DFT results

At the r2SCAN level, a neutral Nb-on-Hf antisite (site 3 of 4) in Hf4ZrNbN6 [P3m1] (36-atom cell) shows a mean outward shift of the defect site's first shell of neighbours of 0.053 Å and a largest shift of a host atom of 0.093 Å.

At the PBEsol level, a neutral Se-on-S antisite defect (next to 3 Cd and 1 Zn) in Zn3CdS3Se [P3m1, no. 156] (under +3% of biaxial strain in the (0001) plane (on the ordered crystal's own axes), 32-atom cell) shows a mean outward shift of the defect site's first shell of neighbours of 0.080 Å and a largest shift of a host atom of 0.090 Å.

At the PBEsol level, a neutral W-site vacancy in WTiCS [P-6m2, no. 187] (32-atom cell) shows a mean outward shift of the defect site's first shell of neighbours of -0.035 Å and a largest shift of a host atom of 0.144 Å.

According to r2SCAN, a neutral P-on-As antisite defect (site 3 of 5) in Ga7PAs5Sb [Cm, no. 8] (42-atom cell) has a mean outward shift of the defect site's first shell of neighbours of -0.065 Å and a largest shift of a host atom of 0.074 Å.

According to r2SCAN, a neutral Ge vacancy (site 3 of 5) in SnGe7 [Amm2] (32-atom cell) has a mean outward shift of the defect site's first shell of neighbours of -0.599 Å and a largest shift of a host atom of 2.185 Å.

According to PBEsol, a neutral Sn vacancy in rutile SnO2 [P42/mnm] (24-atom cell) has a mean outward shift of the defect site's first shell of neighbours of 0.087 Å and a largest shift of a host atom of 0.101 Å.

At the rev-vdW-DF2 level, a neutral Sb-on-Bi antisite (site 1 of 2) in GeBi2Sb2Te7 [P3m1] (36-atom cell) shows a mean outward shift of the defect site's first shell of neighbours of -0.050 Å and a largest shift of a host atom of 0.068 Å.

According to r2SCAN, a neutral As-site vacancy (site 1 of 2) in Al4PAs2Sb [P3m1, no. 156] (32-atom cell) has a mean outward shift of the defect site's first shell of neighbours of -0.345 Å and a largest shift of a host atom of 1.030 Å.

At the PBE level, a neutral Cs-site vacancy in tetragonal CsHF2 (32-atom cell) shows a mean outward shift of the defect site's first shell of neighbours of 0.194 Å and a largest shift of a host atom of 0.377 Å.

At the PBE level, a neutral O vacancy (next to 3 Al) in YAl3O6 [C2/m] (30-atom cell) shows a mean outward shift of the defect site's first shell of neighbours of -0.069 Å and a largest shift of a host atom of 0.540 Å.

At the PBE level, a neutral As-on-P antisite in In3GaPAs3 [R3m] (32-atom cell) shows a mean outward shift of the defect site's first shell of neighbours of 0.059 Å and a largest shift of a host atom of 0.063 Å.

According to PBE+D3(BJ), a neutral Mo-site vacancy (next to 3 S and 3 Se) in Mo2S3Se [P-3m1, no. 164] (36-atom cell) has a mean outward shift of the defect site's first shell of neighbours of -0.011 Å and a largest shift of a host atom of 0.173 Å.

According to r2SCAN, a neutral Hf-on-Ta antisite defect in NbTaHfC3 [Imm2, no. 44] (30-atom cell) has a mean outward shift of the defect site's first shell of neighbours of 0.032 Å and a largest shift of a host atom of 0.035 Å.

According to PBEsol, a neutral Se vacancy in Mg2SSe [C2/m] (under -2.4% of biaxial strain in the (11-20) plane ({110} on the underlying cubic axes), 72-atom cell) has a mean outward shift of the defect site's first shell of neighbours of -0.162 Å and a largest shift of a host atom of 0.190 Å.

At the r2SCAN level, a neutral O-site vacancy (site 4 of 4) in SnHfGe2O8 [Cmm2, no. 35] (24-atom cell) shows a mean outward shift of the defect site's first shell of neighbours of -0.049 Å and a largest shift of a host atom of 0.424 Å.

At the PBEsol level, a neutral Nb-on-Ta antisite in Ta2NbC3 [P-3m1] (24-atom cell) shows a mean outward shift of the defect site's first shell of neighbours of 0.011 Å and a largest shift of a host atom of 0.012 Å.